Cd<sub>4</sub>MnFe<sub>4</sub>Al<sub>6</sub>S<sub>20</sub> (space group #121) by DFT (r2SCAN) → V/N 22 A^3/atom
La<sub>2</sub>WN<sub>4</sub> (space group #41), spin-paired calculation by DFT (r2SCAN) → V/N 15 A^3/atom